NaFeSe2O8 (space group C2/m)
functional: GGA-PBEsol
total spin moment per cell: 15 μ_B
largest atomic spin magnetic moment: 3.878 μ_B